Simulation summary

[HSE06] CaPtAl [Pnma, orthorhombic], (100) facet, slab thickness = 10.6 Å (remark: doubtful): density of states N(E) averaged over approximately EF ± 0.2 eV = 0.477 states/eV per atom
[HSE06] HfCoSi [Pnma], (001) surface, 14.0 Å film: density of states N(E) averaged over approximately EF ± 0.2 eV = 0.517 states/eV per atom
[TASK] BaNi₂Ge [R3̄m, rhombohedral], (112̄0) facet, slab thickness = 8.2 Å (remark: doubtful): density of states N(E) averaged over approximately EF ± 0.2 eV = 0.748 states/eV per atom
[r²SCAN] LaRhAgGa₂ [P4/nmm, tetragonal], (100) facet, slab thickness = 8.6 Å: density of states N(E) averaged over approximately EF ± 0.2 eV = 0.656 states/eV per atom
[HSE06] CaAg₂Ge₂ [I4/mmm, tetragonal], (100) facet, slab thickness = 8.6 Å (remark: doubtful): density of states N(E) averaged over approximately EF ± 0.2 eV = 0.247 states/eV per atom
[MVS] Sn2HgS3 [I4/mmm]: density of states N(E) averaged over approximately EF ± 0.2 eV = 0.236 states/eV per atom
[r²SCAN] MnIr₃ [P6̄m2, hexagonal], (112̄0) facet, slab thickness = 5.4 Å: density of states N(E) averaged over approximately EF ± 0.2 eV = 1.163 states/eV per atom, spin polarization near the Fermi level = 17.32 %, largest atomic spin magnetic moment = 3.878 μB
[HISS] Zr₂TiN [P6₃/mmc, hexagonal], (112̄0) facet, slab thickness = 7.9 Å: density of states N(E) averaged over approximately EF ± 0.2 eV = 0.613 states/eV per atom
[PBEsol] Ti₄Nb₃ [I4/mmm, tetragonal]: density of states N(E) averaged over approximately EF ± 0.2 eV = 1.765 states/eV per atom
[LDA] Pt₃In [P6₃/mmc, hexagonal], (0001) facet, slab thickness = 6.9 Å (remark: doubtful): density of states N(E) averaged over approximately EF ± 0.2 eV = 1.153 states/eV per atom
[PBEsol] WCo₂Ni, film, in (100) orientation,, thickness ≈ 9 Å, indexed as {110} in the underlying tetragonal cell: density of states N(E) averaged over approximately EF ± 0.2 eV = 1.420 states/eV per atom
[PBEsol] Hf2Ge [I4/mcm], (101) surface, 8.2 Å film: density of states N(E) averaged over approximately EF ± 0.2 eV = 0.725 states/eV per atom
[HSE06] Au₂Cu [P6̄2m, hexagonal]: density of states N(E) averaged over approximately EF ± 0.2 eV = 0.227 states/eV per atom
[r²SCAN] Sn₄SbP₂ [R3̄m, rhombohedral] (remark: doubtful): density of states N(E) averaged over approximately EF ± 0.2 eV = 0.322 states/eV per atom
[r²SCAN] RuRh₂ [I4/mmm, tetragonal], (001) facet, slab thickness = 22.7 Å: density of states N(E) averaged over approximately EF ± 0.2 eV = 1.021 states/eV per atom
[r²SCAN] Y2TeS [P63/mmc], (11-20) surface, 10.0 Å film: density of states N(E) averaged over approximately EF ± 0.2 eV = 0.600 states/eV per atom
[BEEF-vdW] Ca₂PdAu [Fm3̄m, cubic], (110) facet, slab thickness = 12.5 Å (remark: doubtful): density of states N(E) averaged over approximately EF ± 0.2 eV = 0.522 states/eV per atom
[LDA (VWN)] MnAu₄Ag [P4/mmm, tetragonal] (remark: not the ground state): density of states N(E) averaged over approximately EF ± 0.2 eV = 0.406 states/eV per atom, spin polarization near the Fermi level = -23.51 %, largest atomic spin magnetic moment = 3.908 μB
[HSE06] La₂PtCuGe₄ [Amm2, orthorhombic], (010) facet, slab thickness = 8.7 Å: density of states N(E) averaged over approximately EF ± 0.2 eV = 0.365 states/eV per atom
[PBEsol] ScZrRuAg [P4mm, tetragonal], (110) facet, slab thickness = 4.5 Å: density of states N(E) averaged over approximately EF ± 0.2 eV = 0.727 states/eV per atom
[AM05] Ru2CoAg [P3m1]: density of states N(E) averaged over approximately EF ± 0.2 eV = 0.889 states/eV per atom, mean Fermi velocity ⟨vF⟩ = 3.786 10⁵ m/s, spin polarization near the Fermi level = -1.20 %, largest atomic spin magnetic moment = 1.388 μB
[r²SCAN] V5Al2 [C2/m], (001) surface, 13.2 Å film: density of states N(E) averaged over approximately EF ± 0.2 eV = 1.110 states/eV per atom
[r²SCAN] YPt₅Al₂ [I4/mmm, tetragonal]: density of states N(E) averaged over approximately EF ± 0.2 eV = 0.206 states/eV per atom
[PBEsol] SrMgGa4 [P-6m2], (11-20) surface, 11.0 Å film: density of states N(E) averaged over approximately EF ± 0.2 eV = 0.468 states/eV per atom